Calculated properties

| compound | symmetry | functional | result |
|---|---|---|---|
| BaZnCrO4 (barium zinc chromium oxide) | P6_3 | DFT (PBE) | volume 16.4 Å3/atom |
| intermetallic SmAg4In | F-43m | DFT (PBEsol) | ΔE(f → empty bands) in the Hubbard-I limit 6.3 eV |